Relaxed structures from a DFT study of the reaction W-O + HBr → W-Br + H-O of one molecule with one W-O bond in amorphous WO3

They can include metastable forms, forms that only their symmetry keeps from distorting, and reference structures, such as a clean host or a free molecule. Many lattices were held, and may come from another functional. Learned potentials proposed many of the starting structures, and made any amorphous part.

A cell of the film after the reaction (1 Br, 1 H, 81 O and 27 W atoms), relaxed in r2SCAN+rVV10:
110
Lattice="13.3709 -1.4436 -0.6375 -1.4466 11.2492 -0.8458 -0.6031 -0.8131 14.2125" pbc="T T T"
O 10.442 9.065 -0.773
W 5.091 8.285 -0.722
O 6.252 4.48 -0.568
O 1.691 6.737 -0.643
O 12.332 4.41 -0.548
O -0.256 8.368 -0.385
O 10.728 0.45 -0.25
W 1.515 8.66 -0.128
O 5.874 6.972 -0.003
O 3.447 8.372 0.129
O 5.972 9.703 0.112
W 7.07 0.279 0.44
O 1.883 1.353 0.54
O 1.619 10.403 0.537
O 4.29 2.692 0.707
W 3.574 0.987 1.188
O 5.421 0.427 1.344
O 8.11 1.071 1.512
Br 0.899 3.842 1.516
O 1.324 8.228 1.849
O 6.147 7.485 2.624
O 3.306 1.351 2.927
O 3.387 9.725 3.085
W 1.775 9.231 3.305
W 6.128 7.136 4.281
O 2.235 -0.494 4.386
O 3.185 3.335 4.435
O 4.448 5.972 4.399
O 6.919 5.434 4.47
W 2.525 1.421 4.774
O 1.664 8.265 4.812
O 7.686 7.922 4.921
O 5.061 8.597 5.057
O 0.931 1.875 5.162
W 3.702 4.69 5.457
O 2.13 5.78 5.515
O 8.07 3.221 5.763
O -0.372 6.802 5.94
O 5.343 4.145 6.092
O 3.405 1.246 6.238
W 7.252 4.635 6.191
O 8.575 5.955 6.382
W 1.215 7.129 6.437
O 5.932 6.784 6.62
W 8.153 7.797 6.822
W 4.951 8.38 6.896
O 9.671 8.543 6.942
O 3.279 7.761 6.959
O 6.882 9.087 7.122
O 2.976 4.203 7.155
O 0.819 8.83 7.309
O 1.299 6.037 7.991
O 7.251 4.569 8.093
O 11.919 4.256 8.185
O 8.363 0.749 8.29
O 0.599 3.415 8.389
O 6.102 -1.135 8.455
O 7.858 7.084 8.623
W 0.047 9.88 8.621
W 1.954 4.385 8.7
O 5.15 7.891 8.891
O 0.26 -0.287 9.043
O 5.456 1.307 8.957
O -1.117 8.417 9.116
O 2.862 0.073 9.17
O 3.083 2.828 9.349
O 9.72 5.424 9.323
W 11.501 5.494 9.269
W 7.257 0.097 9.396
O 3.468 5.664 9.42
W 7.606 5.576 9.671
W 3.966 1.337 9.873
O 5.886 5.699 10.124
W 4.347 7.004 10.186
O 2.94 8.206 10.353
O 0.677 9.899 10.351
O 8.186 -0.946 10.468
O 7.897 3.943 10.58
O 1.5 4.678 10.648
O 7.272 1.438 10.781
O 4.543 -0.253 11.037
O 11.041 7.23 11
O 8.727 9.025 11.087
O 8.094 6.499 11.272
O 10.282 3.464 11.423
W 2.359 9.803 11.359
O 4.444 2.194 11.503
W 8.629 2.526 11.528
O -1.041 6.342 11.478
O 9.723 0.923 11.589
O 5.273 7.542 11.766
W 9.562 7.504 11.923
O 3.288 6.126 12.12
O 1.615 1.492 12.204
O 12.375 -0.416 12.383
W 1.972 4.881 12.383
O 1.244 8.45 12.426
W 9.372 -0.659 12.477
W 11.26 4.724 12.464
O 3.752 9.41 12.471
O 0.26 3.654 12.842
O 9.851 5.7 12.961
O 7.661 -0.795 13.11
O 8.151 2.724 13.139
O 2.98 3.64 13.149
W 4.622 2.365 13.35
O 3.257 -0.215 13.427
W 0.476 1.758 13.494
H -0.33 4.124 13.484
O 5.791 0.968 13.597

A cell of the film after the reaction (1 Br, 1 H, 81 O and 27 W atoms), relaxed in r2SCAN+rVV10:
110
Lattice="11.4241 1.3302 -2.0647 1.1292 13.9252 0.4156 -1.9872 0.5118 13.5165" pbc="T T T"
O 11.688 8.827 -1.209
W 8.684 12.41 -0.942
O 6.934 11.997 -0.361
O 8.849 2.659 -0.311
O 5.147 9.89 0.033
O 8.567 14.094 0.047
O 5.441 5.86 0.13
O 9.671 11.522 0.108
W 7.461 1.9 0.295
W 1.75 8.287 0.697
O 7.742 8.931 0.652
O 3.028 6.944 0.958
O 4.655 12.25 1.083
O 6.507 3.136 1.312
W 6.201 9.248 1.311
W 4.584 6.051 1.583
O 3.985 4.345 1.837
O 8.174 1.292 1.979
O 5.47 7.753 2.081
O 4.559 1.852 2.298
O 2.192 9.21 2.279
O 6.767 13.334 2.312
O 6.308 10.63 2.511
O 1.262 11.845 2.656
W 5.431 12.37 2.753
W 5.51 3.457 2.942
O 1.813 2.278 3.032
O 5.866 5.258 2.984
O 9.87 9.636 3.226
O 4.269 13.73 3.388
O 3.408 6.653 3.509
W 2.087 10.647 3.528
O 3.818 11.059 3.49
W 3.236 1.573 3.611
O 10.561 6.086 3.702
O 6.96 2.702 3.803
O 10.747 13.889 4.238
W 9.384 15.113 4.23
O 9.666 2.539 4.298
O 4.301 3.09 4.329
O 0.822 9.513 4.46
O 0.66 6.794 4.578
O 8.114 13.888 4.587
O 6.022 12.206 4.665
O 1.753 4.538 4.825
W 2.578 6.246 4.978
O 8.554 11.283 5.342
O 2.951 0.996 5.409
O 1.962 11.455 5.394
W 0.115 8.224 5.57
O 0.547 2.254 5.721
O 8.21 1.45 5.842
O 3.961 5.479 5.953
W 7.131 12.695 5.988
O 2.457 7.691 6.086
W 0.596 4.047 6.247
W 10.089 11.685 6.191
O 6.418 14.199 6.586
O 1.546 13.617 6.949
O 3.065 3.151 7.023
O 0.046 10.135 6.959
W 1.175 11.853 6.95
O 8.878 13.025 6.999
W 3.295 0.878 7.252
W -0.192 1.406 7.331
O 1.508 5.315 7.328
O 0.197 7.574 7.35
O 6.52 11.543 7.276
O 10.31 10.537 7.428
W 3.915 4.611 7.658
W 10.122 14.639 7.681
H 7.689 15.152 7.69
O 5.581 4.27 7.818
O -0.181 3.143 7.906
O 1.674 1.234 8.015
O 4.484 13.135 8.101
O 2.301 11.295 8.177
O 4.621 1.508 8.347
W 1.767 7.092 8.342
O 3.499 6.335 8.414
O 8.317 15.156 8.447
O 2.391 8.797 8.723
O -0.219 11.974 8.72
O -0.915 0.453 8.757
O 10.235 13.113 9.042
O 4.768 10.419 9.241
W 6.392 11.307 9.237
O 7.089 13.082 9.162
Br 9.565 2.031 9.308
O 7.637 10.162 9.277
O 3.562 3.98 9.584
O 1.085 6.624 9.817
W 3.007 10.101 9.997
W 7.021 14.684 10.115
O 6.21 2.605 10.22
O 1.21 10.413 10.565
W 4.888 3.766 10.788
O 5.592 5.274 11.109
O 3.471 8.955 11.15
O 3.326 11.709 11.061
O 6.41 11.723 11.114
O 5.576 14.352 11.055
O 8.027 13.869 11.454
W 0.043 10.814 11.995
O 2.916 14.175 12.243
O 4.279 3.007 12.329
O 0.269 8.925 12.378
O 1.2 12.036 12.576
W 3.113 12.559 12.716
O -0.837 10.613 13.624

A cell of the film with the gas or its products, at a minimum along the reaction's path (1 Br, 1 H, 81 O and 27 W atoms), relaxed in r2SCAN+rVV10:
110
Lattice="11.4241 1.3302 -2.0647 1.1292 13.9252 0.4156 -1.9872 0.5118 13.5165" pbc="T T T"
O 11.592 9.22 -1.168
O 6.922 12.087 -0.568
O 8.892 2.555 -0.376
Br 0.484 0.275 0.029
O 4.296 9.594 0.023
O 9.64 11.374 -0.025
O 8.672 13.987 0.048
O 5.266 6.03 0.06
O 7.033 8.839 0.196
W 7.56 1.765 0.315
O 1.614 10.367 0.252
W 1.761 8.426 0.724
O 4.678 12.444 0.775
O 2.827 6.915 1.004
W 5.64 9.163 1.119
O 6.544 3.066 1.248
H 1.218 13.06 1.22
W 4.415 6 1.532
O 3.939 4.258 1.615
O 8.275 1.323 2.012
O 4.473 1.837 2.114
O 5.193 7.731 2.171
O 6.016 10.616 2.181
O 6.739 13.327 2.225
O 2.195 9.209 2.404
W 5.326 12.409 2.495
O 0.972 11.72 2.703
O 1.682 2.309 2.835
W 5.475 3.385 2.775
O 5.771 5.194 2.85
O 4.218 13.745 3.232
O 9.961 9.634 3.271
O 3.675 11.245 3.348
W 3.118 1.618 3.407
O 3.243 6.233 3.52
W 2.006 10.685 3.577
O 6.802 2.561 3.759
O 10.404 6.15 4.004
O 4.171 3.104 4.138
O 10.711 13.846 4.278
W 9.467 15.195 4.295
O 9.511 2.474 4.432
O 6.017 12.009 4.418
O 0.622 6.666 4.622
O 1.056 9.378 4.642
O 8.151 13.699 4.553
W 2.434 5.926 5.028
O 1.513 4.316 5.13
O 2.892 1.087 5.217
O 8.557 11.108 5.312
O 1.829 11.614 5.384
W 0.192 8.121 5.649
W 7.208 12.521 5.621
O 3.851 5.17 6.031
O 2.467 7.356 6.183
W 10.138 11.524 6.176
O 0.552 2.162 6.266
O 6.36 14.078 6.29
O 9.06 15.226 6.325
W 0.332 3.997 6.681
W 3.902 1.071 6.819
O 0.094 10.031 6.958
W 1.131 11.862 7.038
O 8.906 12.824 7.003
O 6.534 11.604 7.13
O 3.261 2.843 7.216
O 1.437 13.615 7.346
O 0.26 7.471 7.433
O 10.408 10.35 7.365
O 1.483 5.096 7.641
W 9.921 14.414 7.649
W 3.972 4.521 7.783
W -0.092 1.356 7.914
O 5.658 4.387 7.905
O 5.311 1.562 8.004
O 2.37 11.211 8.108
O 4.295 13.764 8.142
O -0.554 3.153 8.204
W 1.861 7.078 8.413
O 3.57 6.223 8.474
O 2.558 8.739 8.732
O -0.18 11.776 8.687
O 1.312 1.341 8.864
O 4.883 10.543 9.041
O 9.062 15.095 9.037
O 7.781 10.177 9.091
W 6.558 11.347 9.054
O 10.406 12.909 9.056
O 7.282 13.102 9.055
O 3.629 3.825 9.644
O -0.049 14.23 9.554
O 1.202 6.674 9.918
W 3.199 10.175 9.925
W 7.209 14.743 9.987
O 6.33 2.635 10.264
O 1.448 10.321 10.622
O 3.452 11.875 10.847
O 5.708 14.456 10.839
W 4.929 3.643 10.901
O 6.464 11.725 10.957
O 3.835 9.104 11.069
O 5.505 5.187 11.303
O 8.094 13.806 11.42
O 3.114 14.524 11.92
W 0.305 10.858 12.042
O 1.336 12.366 12.217
O 4.291 2.804 12.377
O 0.052 8.974 12.36
W 3.169 12.907 12.394
W 6.766 12.865 12.436

A cell of the film with the gas or its products, at a minimum along the reaction's path (1 Br, 1 H, 81 O and 27 W atoms), relaxed in r2SCAN+rVV10:
110
Lattice="11.4241 1.3302 -2.0647 1.1292 13.9252 0.4156 -1.9872 0.5118 13.5165" pbc="T T T"
O 11.516 9.244 -1.279
O 6.854 12.11 -0.626
O 8.922 2.461 -0.455
O 5.112 6.206 -0.078
O 4.271 9.684 -0.059
O 9.514 11.237 -0.13
O 8.74 13.89 0.042
O 7.026 8.936 0.103
W 7.605 1.681 0.276
W 1.673 8.496 0.69
O 4.619 12.506 0.738
W 5.625 9.228 1.023
O 6.589 3.045 1.147
O 2.764 7.029 1.11
H 10.78 12.786 1.206
O 3.962 4.33 1.5
W 4.393 6.088 1.461
O 11.431 12.212 1.629
O 8.311 1.325 1.985
O 4.482 1.894 2.027
O 5.22 7.796 2.09
O 5.979 10.662 2.108
Br 1.408 12.807 2.111
O 6.716 13.356 2.145
O 1.961 9.422 2.344
W 5.299 12.454 2.454
W 5.512 3.447 2.632
O 5.849 5.248 2.651
O 1.704 2.351 2.778
O 10.409 9.913 2.989
O 4.273 13.811 3.25
O 3.612 11.286 3.318
W 3.159 1.707 3.361
O 3.466 6.213 3.541
W 1.896 10.836 3.567
O 6.815 2.635 3.674
W 8.329 1.346 3.868
O 10.516 6.292 3.916
O 4.208 3.22 4.019
O 6.041 12.006 4.337
O 10.7 13.923 4.311
O 9.492 2.562 4.416
O 0.914 6.766 4.522
O 8.114 13.787 4.49
O 1.779 9.413 4.887
W 2.633 5.891 5.036
O 1.628 4.351 5.136
O 8.64 11.196 5.14
O 2.95 1.213 5.181
O 1.866 11.863 5.356
W 7.236 12.539 5.531
W 0.556 8.221 5.575
O 7.9 1.358 5.895
O 4.013 5.123 6.093
W 10.198 11.598 6.053
O 2.655 7.272 6.248
O 0.571 2.243 6.263
O 6.325 14.016 6.27
W 0.371 4.08 6.668
W 3.921 1.098 6.8
O 0.206 10.152 6.901
O 8.927 12.863 6.888
O 6.624 11.538 7.028
W 1.181 11.979 7.012
O 10.422 10.385 7.211
O 3.316 2.854 7.255
O 0.393 7.554 7.34
O 1.437 13.733 7.372
W 9.931 14.434 7.59
O 1.534 5.123 7.66
W -0.12 1.459 7.91
W 4.041 4.516 7.86
O 5.368 1.525 7.956
O -0.598 3.269 8.143
O 5.718 4.365 8.071
O 2.421 11.3 8.065
O 4.239 13.834 8.117
W 1.939 7.109 8.398
O 3.627 6.21 8.546
O 2.629 8.776 8.691
O -0.145 11.842 8.678
O 1.261 1.479 8.892
O 4.888 10.577 8.94
W 6.588 11.318 8.94
O 10.39 12.852 8.96
O 7.312 13.061 8.988
O 9.107 15.053 9.034
O -1.211 0.381 9.107
O 7.789 10.13 9.064
O 3.621 3.78 9.688
O 1.206 6.747 9.88
W 3.228 10.237 9.873
W 7.24 14.696 9.953
O 6.364 2.572 10.249
O 1.456 10.315 10.557
O 3.415 11.931 10.791
O 5.713 14.433 10.772
W 4.948 3.556 10.907
O 6.397 11.7 10.861
O 3.89 9.194 11.027
O 5.5 5.09 11.375
O 8.074 13.724 11.373
O 3.055 14.561 11.887
W 0.296 10.839 11.957
O 1.267 12.402 12.145
O 4.308 2.662 12.348
O 0.076 8.959 12.344
W 6.692 12.789 12.348
W 3.093 12.942 12.357
O -0.468 10.9 13.648

A cell of the film after the reaction (1 Br, 1 H, 81 O and 27 W atoms), relaxed in r2SCAN+rVV10:
110
Lattice="11.4241 1.3302 -2.0647 1.1292 13.9252 0.4156 -1.9872 0.5118 13.5165" pbc="T T T"
O 11.536 9.336 -1.185
O 6.825 12.085 -0.623
O 8.914 2.433 -0.441
O 5.116 6.184 -0.104
O 4.331 9.726 -0.101
O 9.479 11.274 -0.073
O 8.665 13.898 0.028
O 7.078 8.954 0.11
W 7.59 1.667 0.292
W 1.711 8.535 0.741
O 4.593 12.506 0.751
H 10.672 11.778 0.923
W 5.658 9.245 1.003
O 2.773 7.024 1.104
O 6.578 3.042 1.156
W 4.402 6.093 1.438
O 3.957 4.334 1.499
O 11.472 11.995 1.454
O 8.282 1.321 2.006
O 4.464 1.897 2.027
O 5.232 7.802 2.046
O 5.988 10.665 2.111
Br 1.389 12.874 2.215
O 6.697 13.349 2.159
O 2.084 9.422 2.365
W 5.279 12.446 2.466
W 5.493 3.457 2.624
O 5.857 5.253 2.632
O 1.69 2.346 2.782
O 10.493 9.921 2.968
O 3.622 11.291 3.339
O 4.27 13.811 3.275
W 3.149 1.712 3.365
O 3.516 6.208 3.548
W 1.89 10.869 3.592
O 6.788 2.644 3.687
W 8.291 1.36 3.888
O 10.562 6.33 3.935
O 4.187 3.233 4.015
O 10.648 13.923 4.35
O 9.462 2.572 4.432
O 6.027 11.997 4.354
O 0.983 6.77 4.512
O 8.068 13.803 4.51
O 1.865 9.426 4.943
W 2.683 5.878 5.04
O 8.631 11.206 5.131
O 2.944 1.221 5.193
O 1.657 4.349 5.153
O 1.753 11.88 5.331
W 7.221 12.535 5.541
W 0.634 8.222 5.575
O 7.865 1.365 5.922
O 4.05 5.1 6.112
W 10.184 11.598 6.056
O 0.562 2.249 6.277
O 2.706 7.252 6.259
O 6.296 13.985 6.316
W 0.4 4.092 6.682
W 3.891 1.089 6.818
O 0.191 10.158 6.914
O 8.917 12.865 6.891
O 6.637 11.509 7.043
W 1.14 11.991 7.03
O 10.399 10.371 7.201
O 3.31 2.849 7.284
O 0.447 7.562 7.342
O 1.402 13.744 7.378
W 9.909 14.435 7.603
O 1.571 5.116 7.684
W -0.148 1.476 7.92
W 4.05 4.509 7.884
O 5.339 1.499 7.993
O 2.41 11.317 8.045
O -0.6 3.291 8.15
O 5.723 4.332 8.117
O 4.185 13.839 8.129
W 1.98 7.118 8.409
O 3.666 6.215 8.556
O 2.656 8.789 8.697
O -0.151 11.842 8.697
O 1.226 1.476 8.912
O 4.888 10.587 8.949
W 6.598 11.298 8.946
O 10.362 12.835 8.974
O 7.316 13.038 9.012
O -1.24 0.389 9.112
O 7.79 10.102 9.089
O 9.089 15.041 9.055
O 3.605 3.796 9.714
O 1.243 6.755 9.889
W 3.228 10.259 9.886
W 7.226 14.68 9.975
O 6.34 2.545 10.278
O 1.444 10.326 10.55
O 3.4 11.951 10.787
O 5.704 14.375 10.801
W 4.942 3.568 10.924
O 6.4 11.676 10.888
O 3.884 9.225 11.05
O 5.516 5.095 11.388
O 8.06 13.713 11.404
O 3.048 14.568 11.915
W 0.287 10.839 11.957
O 1.244 12.425 12.124
W 6.654 12.791 12.348
O 4.292 2.689 12.363
O 0.079 8.979 12.372
W 3.06 12.945 12.37
O -0.411 10.936 13.677

A cell of the film after the reaction (1 Br, 1 H, 81 O and 27 W atoms), relaxed in r2SCAN+rVV10:
110
Lattice="12.829 -0.6131 0.3698 -0.6221 13.4066 -0.1375 0.381 -0.1346 13.0715" pbc="T T T"
O 4.747 0.451 0.223
O 6.498 2.232 0.261
O 1.471 8.828 0.413
O 5.003 11.137 0.352
O 8.992 1.309 0.69
W 10.349 -0.001 0.833
O 2.17 6.193 0.83
W 8.099 2.981 0.85
O 8.816 7.219 0.908
W 10.131 8.278 1.187
O -0.177 10.9 1.151
O 3.926 8.486 1.344
O 6.193 7.43 1.518
O 2.692 11.933 1.487
O 10.922 12.135 1.466
O 7.115 4.557 1.551
W 2.326 7.652 1.689
W 5.655 1.359 1.84
O 8.343 12.334 1.964
O 9.691 9.747 2.139
O 7.014 9.985 2.214
O 9.433 3.395 2.287
W 5.462 9.058 2.411
O 11.018 7.428 2.512
O 5.606 -0.225 2.58
O 10.721 0.921 2.628
O 4.269 2.248 2.624
W 6.59 5.972 2.554
O 7.087 2.012 2.654
O 0.811 8.168 2.721
O 4.415 10.499 2.918
W 11.525 11.173 2.966
O 2.986 6.986 3.313
W 8.198 11.129 3.269
W 3.16 11.859 3.309
O -0.201 12.87 3.289
O 5.094 5.498 3.448
W 10.304 2.396 3.543
O 3.088 0.242 3.604
O 7.859 6.329 3.639
O 11.884 9.531 3.844
O 5.578 8.3 3.928
O 1.821 10.991 3.883
O 9.968 11.552 3.925
O 11.814 3.21 4.199
W 12.192 7.717 4.219
W 3.367 1.89 4.39
O 12.124 5.827 4.433
O 7.142 11.909 4.352
O 1.531 5.059 4.49
W 3.256 5.504 4.469
O 8.266 9.486 4.576
O 3.788 3.683 4.666
O 9.243 2.01 4.813
O 1.641 2.066 4.846
O 4.166 12.324 4.843
O 10.448 7.658 5.179
O 3.459 9.418 5.184
O 0.211 8.56 5.379
O 11.866 0.474 5.579
W 12.265 4.435 5.674
O 4.268 1.257 5.752
W 8.948 8.407 5.836
O 3.518 6.167 6.004
W 0.254 1.671 6.241
O 11.485 10.619 6.206
O 0.143 3.537 6.283
O 10.701 4.484 6.335
O 7.896 7.149 6.278
O 0.179 6.279 6.591
W 4.446 12.921 6.59
O 1.345 0.306 6.8
W 3.397 9.797 6.838
O 2.172 11.119 6.936
O 6.546 0.287 7.02
O 4.783 11.19 7.091
Br 5.358 8.191 7.314
O 2.097 8.442 7.41
O 9.431 9.304 7.377
W 0.398 7.851 7.523
W 11.085 10.278 7.82
O 3.814 -0.029 8.013
O 9.932 11.9 8.03
O 11.936 8.567 8.056
O -0.304 11.798 8.199
O 12.128 1.028 8.284
W 1.414 12.726 8.343
H 4.484 9.069 9.02
O 3.732 9.723 9.03
O 0.34 7.223 9.101
W 10.99 -0.092 9.224
O 1.561 0.612 9.483
O 1.992 11.555 9.57
O 9.565 0.722 9.676
O 10.349 10.089 9.93
O 11.062 12.549 10.529
W 3.018 10.189 10.729
O 1.331 9.376 10.951
O 4.166 11.699 11.103
O 3.971 9.002 11.517
W 10.612 10.722 11.568
O 12.334 10.568 12.021
O 2.259 11.116 12.399
O 9.539 12.027 12.453
O 9.101 3.658 12.57
O 10.029 9.359 12.555
W 0.7 9.878 12.714
O 11.927 0.693 13.02
W 4.061 11.983 12.961
O 12.1 8.092 13.105

A cell of the film with the gas or its products, at a minimum along the reaction's path (1 Br, 1 H, 81 O and 27 W atoms), relaxed in r2SCAN+rVV10:
110
Lattice="12.829 -0.6131 0.3698 -0.6221 13.4066 -0.1375 0.381 -0.1346 13.0715" pbc="T T T"
O 5.248 0.017 0.25
O 6.479 2.217 0.292
O 1.399 8.585 0.414
O 4.953 10.658 0.427
O 9.066 1.356 0.565
W 10.425 0.051 0.707
W 8.078 2.97 0.832
O 8.844 7.232 0.813
O -0.149 10.782 1.027
W 10.176 8.262 1.1
O 2.154 6.031 1.196
O 11 12.14 1.299
O 6.214 7.399 1.395
O 3.869 8.395 1.441
O 2.836 11.818 1.509
O 7.087 4.506 1.634
W 2.265 7.603 1.841
O 8.387 12.376 1.779
W 5.777 1.135 1.859
O 9.74 9.762 2.022
O 7.041 10.007 2.12
O 9.439 3.378 2.263
W 5.507 9.029 2.308
O 10.822 0.939 2.502
W 6.558 5.989 2.532
O 11.003 7.423 2.473
O 7.234 1.775 2.622
O 4.395 2.06 2.603
O 5.007 13.03 2.604
O 0.761 8.194 2.821
W 11.566 11.147 2.796
O 4.483 10.401 3.034
W 8.241 11.192 3.105
O -0.129 12.807 3.127
O 5.041 5.536 3.411
W 3.241 11.767 3.373
W 10.367 2.375 3.471
O 2.963 7.132 3.546
O 7.83 6.359 3.611
O 3.134 0.134 3.66
O 10.019 11.603 3.747
O 5.704 8.227 3.8
O 11.818 9.537 3.801
O 1.929 10.824 3.901
O 11.852 3.209 4.161
W 12.068 7.737 4.235
O 7.221 12.011 4.19
W 3.421 1.827 4.369
O 12.057 5.834 4.437
O 8.277 9.594 4.447
O 3.723 3.647 4.496
W 3.272 5.533 4.5
O 1.535 5.111 4.565
O 9.338 1.913 4.741
O 1.709 1.938 4.935
O 4.189 12.192 4.991
O 10.289 7.638 5.153
O 0.02 8.588 5.43
O 11.911 0.449 5.639
O 4.365 1.264 5.726
W 12.271 4.441 5.655
W 8.829 8.527 5.761
O 3.809 9.193 5.938
O 3.659 6.047 6.067
O 11.54 10.679 6.194
W 0.284 1.691 6.29
O 0.183 3.544 6.261
O 10.709 4.41 6.327
O 7.593 7.469 6.255
O 0.133 6.301 6.59
O 2.093 11.299 6.718
W 4.402 12.906 6.692
O 1.279 0.332 7.023
O 6.516 0.253 7.099
O 9.32 9.517 7.238
W 3.175 9.974 7.306
O 4.641 11.27 7.506
W 0.125 7.869 7.568
O 1.712 8.707 7.639
W 11.025 10.34 7.773
O 3.725 0.071 8.034
O 11.608 8.524 8.025
O 10.007 12.016 8.014
O -0.262 11.65 8.226
O 12.117 1.167 8.341
W 1.426 12.604 8.384
O 3.844 9.263 8.992
O -0.031 7.193 9.12
W 11.048 -0.013 9.273
O 2.235 11.27 9.298
O 1.654 0.295 9.795
O 9.629 0.734 9.853
O 10.305 10.153 9.884
O 11.229 12.557 10.475
W 3.239 9.789 10.667
O 1.46 9.159 10.875
O 4.345 11.309 11.1
H 2.048 0.449 11.319
W 10.71 10.722 11.509
O 4.053 8.603 11.572
O 12.453 10.434 11.879
O 9.637 12.057 12.332
O 2.423 10.78 12.381
O 10.092 9.377 12.487
O 9.002 3.717 12.563
W 0.775 9.715 12.61
Br 2.511 0.516 12.733
O 11.994 0.747 12.879
O 12.107 7.989 12.993
W 4.178 11.685 12.961

A cell of the film with the gas or its products, at a minimum along the reaction's path (1 Br, 1 H, 81 O and 27 W atoms), relaxed in r2SCAN+rVV10:
110
Lattice="12.829 -0.6131 0.3698 -0.6221 13.4066 -0.1375 0.381 -0.1346 13.0715" pbc="T T T"
O 4.762 10.632 0.229
O 6.439 2.308 0.436
O 1.407 8.705 0.45
O 5.666 -0.124 0.491
O 9.052 1.388 0.568
W 10.387 0.06 0.732
O 8.838 7.231 0.764
W 8.077 3.005 0.882
O 2.028 6.076 1.127
W 10.147 8.275 1.106
O -0.118 10.895 1.061
O 10.945 12.137 1.347
O 6.214 7.398 1.447
O 3.854 8.339 1.412
O 2.862 12.076 1.482
O 7.128 4.53 1.759
W 2.211 7.616 1.823
O 8.334 12.394 1.806
W 5.861 1.113 1.997
O 9.678 9.765 2.027
O 6.963 10.042 2.054
O 9.461 3.397 2.294
W 5.44 9.047 2.272
O 10.772 0.926 2.538
O 10.941 7.419 2.492
W 6.567 6.022 2.612
O 7.355 1.701 2.706
O 4.476 2.1 2.71
O 0.71 8.184 2.818
O 4.958 13.088 2.847
O 4.395 10.46 2.905
W 11.506 11.176 2.858
W 8.173 11.176 3.097
O -0.216 12.849 3.21
W 3.217 11.829 3.401
W 10.36 2.376 3.507
O 5.054 5.583 3.502
O 2.921 7.103 3.509
O 3.091 0.182 3.712
O 7.824 6.473 3.682
O 5.611 8.334 3.807
O 11.781 9.537 3.791
O 1.863 10.869 3.787
O 9.94 11.587 3.785
O 11.862 3.201 4.167
W 12.019 7.726 4.237
O 7.144 11.966 4.196
W 3.459 1.867 4.415
O 12.022 5.83 4.449
O 8.191 9.551 4.405
W 3.247 5.562 4.548
O 3.743 3.691 4.6
O 1.517 5.119 4.606
O 9.338 1.955 4.798
O 1.733 2.001 4.968
O 4.076 12.124 5.062
O 10.246 7.643 5.165
O -0.028 8.593 5.429
O 11.908 0.489 5.605
W 12.236 4.431 5.671
W 8.758 8.514 5.738
O 4.392 1.251 5.761
O 3.709 9.19 5.915
O 3.596 6.142 6.101
O 11.487 10.707 6.188
W 0.287 1.697 6.27
O 0.155 3.556 6.284
O 10.662 4.384 6.313
O 7.537 7.464 6.287
O 0.059 6.306 6.611
O 2.001 11.266 6.713
W 4.344 12.89 6.749
O 1.25 0.294 6.963
O 6.473 0.196 7.189
O 9.244 9.548 7.185
W 3.08 9.953 7.296
W 0.024 7.875 7.576
O 4.549 11.241 7.553
O 1.617 8.703 7.657
W 10.947 10.352 7.755
O 11.502 8.525 7.995
O 9.946 12.033 8.009
O 3.677 0.07 8.066
O 12.121 1.149 8.322
W 1.332 12.605 8.382
O 12.494 11.012 8.595
O 3.738 9.205 8.985
W 11.012 0.009 9.254
O 2.204 11.304 9.33
O 12.676 6.606 9.504
O 1.469 0.336 9.684
O 9.604 0.8 9.799
O 10.254 10.164 9.888
H 4.171 12.067 10.37
O 11.14 12.57 10.479
W 3.144 9.748 10.646
O 1.406 9.15 10.891
O 4.442 11.31 10.925
W 10.673 10.742 11.508
O 4.023 8.639 11.578
O 12.424 10.475 11.889
Br 3.607 0.463 11.961
O 2.429 10.847 12.32
O 9.601 12.06 12.365
O 10.076 9.39 12.487
O 8.955 3.758 12.6
W 0.772 9.839 12.655
O 11.987 0.73 12.927
W 4.149 11.887 12.977
O 12.12 8.077 13.065
